Simulation summary

crystal & system & method & remark & adsorption energy relative to the isolated gas-phase atom (positive = exothermic) [eV] \\
\hline
a single Rh adatom on Si(111), with one H on each top Si atom & including any reaction with the surface & r²SCAN+rVV10 & this method missed its lab check; it reacts with the surface, and a lower structure may well be missing & 4.58 \\